Relaxed structures from a DFT study of one Zr atom on free-standing monolayer 1H-MoTe2 with one Mo vacancy

They can include metastable forms and reference structures, such as a clean host or a free molecule. Learned potentials proposed many of the starting structures, and made any amorphous part.

A slab (Mo20Te42Zr), relaxed in r2SCAN+rVV10:
63
Lattice="15.928 3.0653 0 -10.6187 12.2614 0 0 0 18" pbc="T T F"
Te -1.773 5.122 6.448
Te 1.755 11.228 6.449
Te 3.512 2.033 6.515
Te 7.056 2.04 6.461
Te 1.766 5.134 6.451
Te 5.291 5.114 6.474
Te 8.838 5.105 6.461
Te 12.39 5.101 6.464
Te -7.065 8.169 6.454
Te -3.551 8.185 6.465
Te -0.005 8.158 6.471
Te 3.542 8.199 6.468
Te 7.076 8.184 6.464
Te 10.622 8.164 6.457
Te -5.295 11.235 6.452
Te -1.754 11.242 6.468
Te 5.318 11.271 6.515
Te -0.018 14.295 6.451
Te -0.002 1.975 6.716
Te 3.597 14.336 6.714
Te -8.928 11.291 6.752
Mo 5.308 3.071 8.274
Mo 8.828 3.05 8.253
Mo 12.266 3.092 8.291
Mo -1.86 3.153 8.291
Mo 1.817 3.195 8.315
Mo -3.54 6.141 8.254
Mo -0.005 6.111 8.276
Mo 7.075 6.139 8.255
Mo 10.617 6.119 8.258
Mo 3.519 6.163 8.264
Mo -5.316 9.204 8.28
Mo -1.772 9.194 8.256
Mo 1.751 9.199 8.265
Mo 5.317 9.198 8.275
Mo 8.869 9.191 8.257
Mo -6.937 12.245 8.318
Mo 3.46 12.151 8.313
Mo 7.17 12.155 8.321
Mo -3.527 12.251 8.26
Mo 0.018 12.265 8.274
Te 8.833 5.105 10.045
Te 10.625 8.16 10.05
Te 7.07 2.041 10.059
Te 10.543 2.032 10.093
Te 3.556 2.061 10.081
Te 5.304 5.128 10.05
Te 12.357 5.12 10.087
Te -1.8 5.17 10.097
Te 1.787 5.199 10.119
Te -7.006 8.104 10.117
Te -3.534 8.177 10.056
Te -0.016 8.169 10.056
Te 3.538 8.194 10.063
Te 7.09 8.169 10.056
Te -5.214 11.216 10.118
Te -1.759 11.234 10.054
Te 1.708 11.182 10.119
Te 5.314 11.22 10.084
Te -0.022 2.255 10.156
Te -8.605 11.105 10.228
Te 3.345 14.212 10.154
Zr -10.616 12.257 11.552

A slab (Mo20Te42Zr, net moment 2 μB), relaxed in r2SCAN+rVV10:
63
Lattice="15.928 3.0653 0 -10.6187 12.2614 0 0 0 18" pbc="T T F"
Te -1.773 5.185 6.439
Te 1.769 5.189 6.431
Te 7.046 2.03 6.511
Te 5.287 5.123 6.52
Te 8.834 5.094 6.512
Te -3.539 8.181 6.549
Te 0.022 8.203 6.55
Te 3.557 8.221 6.548
Te 10.622 8.172 6.546
Te -5.27 11.19 6.528
Te -1.754 11.239 6.542
Te -0.054 14.259 6.515
Te 3.492 1.983 6.586
Te -0.013 2.135 6.566
Te 12.406 5.045 6.593
Te -7.059 8.186 6.571
Te 7.09 8.199 6.551
Te 1.77 11.266 6.567
Te 5.319 11.347 6.791
Te -8.92 11.294 6.907
Te 3.611 14.369 6.91
Mo 8.805 3.041 8.318
Mo 5.3 3.078 8.305
Mo -1.8 3.269 8.298
Mo 1.778 3.274 8.295
Mo -3.503 6.132 8.328
Mo 0.003 6.12 8.303
Mo 7.082 6.128 8.318
Mo 10.588 6.116 8.316
Mo 3.496 6.153 8.316
Mo -1.769 9.2 8.335
Mo -3.527 12.249 8.331
Mo 12.179 2.968 8.404
Mo 5.325 9.112 8.39
Mo -5.28 9.177 8.39
Mo 1.783 9.219 8.366
Mo 8.872 9.202 8.368
Mo -6.888 12.174 8.406
Mo -0.021 12.248 8.38
Mo 3.322 12.208 8.52
Mo 7.317 12.202 8.519
Te -0.008 1.99 9.834
Te 3.505 2.091 10.077
Te 7.025 2.051 10.114
Te 5.29 5.114 10.095
Te 8.835 5.089 10.114
Te 12.401 5.142 10.077
Te -3.49 8.145 10.149
Te 10.657 8.136 10.12
Te -0.006 8.15 10.114
Te 5.32 11.141 10.137
Te -1.788 11.218 10.149
Te -1.747 5.167 10.175
Te 1.751 5.172 10.171
Te 3.519 8.132 10.164
Te 7.126 8.112 10.16
Te -5.148 11.198 10.223
Te -0.189 14.265 10.216
Te -6.921 8.064 10.287
Te 1.626 11.145 10.283
Te -8.446 11.251 10.427
Te 3.126 14.321 10.428
Zr 5.301 13.424 11.569

A slab (Mo20Te42Zr), relaxed in r2SCAN+rVV10:
63
Lattice="15.928 3.0653 0 -10.6187 12.2614 0 0 0 18" pbc="T T F"
Te -0.003 2.166 7.14
Te 3.434 14.245 7.139
Te 3.514 2.041 7.239
Te 7.061 2.038 7.19
Te 10.587 2.04 7.205
Te -1.78 5.134 7.204
Te 5.306 5.113 7.209
Te 8.843 5.104 7.209
Te 12.391 5.104 7.202
Te 1.778 5.162 7.162
Te -7.034 8.136 7.171
Te -3.538 8.181 7.197
Te -0.006 8.173 7.209
Te 3.543 8.185 7.206
Te 7.084 8.176 7.196
Te 10.624 8.163 7.208
Te -8.748 11.181 7.174
Te -5.261 11.221 7.17
Te -1.768 11.243 7.207
Te 1.732 11.209 7.164
Te 5.306 11.261 7.239
Mo 8.812 3.048 9
Mo -1.802 3.104 9
Mo 5.315 3.065 9
Mo 12.339 3.07 9
Zr 15.884 3.091 9
Mo 1.76 3.191 9
Mo 0.02 6.125 9
Mo 3.522 6.138 9
Mo 7.077 6.146 9
Mo 10.625 6.118 9
Mo -3.544 6.153 9
Mo -5.308 9.198 9
Mo -1.779 9.198 9
Mo 1.763 9.209 9
Mo 5.322 9.189 9
Mo 8.853 9.193 9
Mo -6.972 12.209 9
Mo 0.014 12.248 9
Mo 3.433 12.206 9
Mo 7.184 12.194 9
Mo -3.545 12.263 9
Te 3.514 2.041 10.761
Te 7.061 2.039 10.81
Te 10.587 2.04 10.794
Te -1.78 5.134 10.796
Te 5.306 5.113 10.791
Te 8.843 5.104 10.79
Te 12.391 5.104 10.798
Te 1.778 5.162 10.839
Te -7.034 8.136 10.829
Te -3.538 8.18 10.803
Te -0.006 8.174 10.792
Te 3.543 8.185 10.794
Te 7.084 8.176 10.804
Te 10.624 8.163 10.793
Te -8.749 11.181 10.826
Te -5.261 11.222 10.83
Te -1.768 11.243 10.793
Te 1.733 11.209 10.836
Te 5.306 11.261 10.761
Te -0.003 2.166 10.86
Te 3.434 14.245 10.861

A slab (Mo20Te42, net moment 2 μB), relaxed in r2SCAN+rVV10:
62
Lattice="15.928 3.0653 0 -10.6187 12.2614 0 0 0 18" pbc="T T F"
Te 3.551 2.047 7.188
Te 7.07 2.04 7.204
Te -1.766 5.095 7.19
Te 1.766 5.099 7.192
Te 5.304 5.123 7.206
Te 8.837 5.111 7.208
Te 12.37 5.117 7.188
Te -7.048 8.17 7.174
Te -3.532 8.167 7.207
Te 0.001 8.158 7.209
Te 3.538 8.191 7.206
Te 7.074 8.195 7.206
Te 10.617 8.178 7.204
Te -5.276 11.224 7.176
Te -1.764 11.231 7.204
Te 1.741 11.234 7.173
Te 5.306 11.292 7.22
Te -0.032 14.293 7.18
Te -0.002 1.942 7.275
Te -8.823 11.263 7.285
Te 3.523 14.338 7.283
Mo -1.814 3.073 9
Mo 1.808 3.075 9
Mo 5.301 3.074 9
Mo 8.835 3.055 9
Mo 12.283 3.097 9
Mo -3.533 6.123 9
Mo 0 6.102 9
Mo 3.527 6.142 9
Mo 7.074 6.147 9
Mo 10.614 6.135 9
Mo -5.312 9.197 9
Mo -1.764 9.189 9
Mo 1.762 9.208 9
Mo 5.307 9.224 9
Mo 8.854 9.214 9
Mo -3.531 12.25 9
Mo 3.459 12.243 9
Mo 7.158 12.232 9
Mo -6.967 12.289 9
Mo 0.007 12.262 9
Te -0.002 1.942 10.725
Te -8.823 11.263 10.715
Te 3.523 14.338 10.717
Te 3.551 2.047 10.811
Te 7.07 2.041 10.795
Te -1.765 5.095 10.81
Te 1.767 5.099 10.808
Te 5.304 5.123 10.793
Te 8.837 5.111 10.792
Te 12.37 5.117 10.812
Te -7.048 8.17 10.826
Te -3.532 8.167 10.793
Te 0.001 8.158 10.791
Te 3.538 8.191 10.793
Te 7.074 8.195 10.794
Te 10.617 8.178 10.796
Te -5.276 11.224 10.824
Te -1.764 11.231 10.796
Te 1.741 11.234 10.827
Te 5.306 11.292 10.779
Te -0.032 14.293 10.819
